Calculated properties

## reaction Ru(dmbd)(CO)3* + O* → Ru(CH3C(CH)C(CH2)CH3)(CO)3* + OH* on Ru(0001) precovered with 7.5 O per nm², 1.59 nm² cell, dmbd: 2,3-dimethylbutadiene
harmonic transition-state theory on optB88-vdW//rev-vdW-DF2 results
remark: the same calculation in rev-vdW-DF2 missed its lab check on clean surfaces' barriers; an adsorbed state may be short-lived; may be too fast, as any rise to the separated fragments isn't counted
200 °C forward rate constant per site at unit coverages, log10(k/s⁻¹): 0.1
300 °C forward rate constant per site at unit coverages, log10(k/s⁻¹): 2.5
400 °C forward rate constant per site at unit coverages, log10(k/s⁻¹): 4.2

## the reaction BH3* + F* → BH2* + HF* on Mo(110) precovered with 10.7 F per nm², 1.12 nm² cell
harmonic transition-state theory on optB88-vdW//rev-vdW-DF2 results
remark: the same calculation in rev-vdW-DF2 missed its lab check on clean surfaces' barriers; the layer rearranges into a higher form than its reference, and a lower one may exist; the layer has a lower arrangement that the search missed
200 °C forward rate constant per site at unit coverages, log10(k/s⁻¹): -5.0
300 °C forward rate constant per site at unit coverages, log10(k/s⁻¹): -1.8
400 °C forward rate constant per site at unit coverages, log10(k/s⁻¹): 0.5